DFT results

Crystal; System; Functional; Remark; Result
rutile-phase TiO2 doped substitutionally with 1 Er in place of Ti and interstitially with 1 H per 16 formula units; lowest-energy configuration found, relaxed to zero stress, space group P1, parent rutile axes with a ≤ b; r2SCAN+rVV10; "not checked against measurements; the rutile cell can't hold a distortion that may lower it; undoped rutile TiO2 comes out much too soft; includes local shifts around the defects"; "mean Ti polar displacement ⟨u_a⟩ 0.021 Å; mean polar off-centring of titanium along the b axis 0.014 Å; avg. Ti polar shift ∥ c 0.023 Å"
the gas-phase addition Mo((CH3)3CN)2Cl2 + H2O → Mo((CH3)3CNH)((CH3)3CN)(OH)Cl2; -; ωB97M-V//ωB97X-D3(BJ); -; "Eckart tunnelling factor κ at 100 °C for the highest TS 4.6; Eckart tunnelling factor κ at 200 °C for the highest TS 2.5; Eckart tunnelling factor κ at 300 °C for the highest TS 1.8; Eckart tunnelling factor κ at 400 °C for the highest TS 1.5"